Calculated properties

YZnAl in P63/mmc, (10-12) surface, ending in ZnAl over 2 Y; r²SCAN; mean of the two principal surface stresses (tension positive) 0.8 N/m
InSiS₃(101̄3) surface in P3̄1m, #162, outermost layer S, subsurface S, half a plane of Si, S, In, S and S, from the bulk band edges; HSE; CBM depth below vacuum 4.55 eV